formula & symmetry & functional & calculated SOC-corrected band gap [eV] \\
\hline
Ga$_{2}$GeSb & I$\bar{4}$2d, tetragonal & HSE06 & 0.00 \\
La$_{8}$Ir$_{3}$PdAu$_{4}$ & R$\bar{3}$m, rhombohedral & r2SCAN & 0.00 \\
Zr4InBiN2 & P-6m2 & r2SCAN & 0.00 \\
Cu$_{3}$Mn$_{3}$Te$_{2}$O$_{16}$ & Cm, monoclinic & r2SCAN+U & 0.00 \\
Ca$_{3}$PdSn$_{3}$ & C2/m, monoclinic & r2SCAN & 0.00 \\
V2Co2Pt & P4/mbm & r2SCAN & 0.00 \\
Zr$_{2}$RhIr & Pm, monoclinic & r2SCAN & 0.00 \\
IrIn$_{6}$Ge$_{2}$ & P$\bar{6}$2m, hexagonal & r2SCAN & 0.00 \\
NbNiRhPt & I$\bar{4}$m2, tetragonal & r2SCAN & 0.00 \\
KBaAu$_{2}$H$_{6}$ & C2/c, monoclinic & HSE06 & 0.00 \\
YNi$_{3}$Sn$_{2}$ & P$\bar{6}$2m, hexagonal & r2SCAN & 0.00 \\
ReOF$_{2}$ & C2/m, monoclinic & HSE06 & 0.00 \\
Hf$_{3}$FeGe$_{3}$ & C2/m, monoclinic & r2SCAN & 0.00 \\
Mn$_{4}$AuGeN$_{2}$ & P$\bar{6}$m2, hexagonal & r2SCAN & 0.00 \\
Ca$_{2}$RhIrGa & Imm2, orthorhombic & r2SCAN & 0.00 \\
CaPd2Sb2 & P4/nmm & HSE06 & 0.00 \\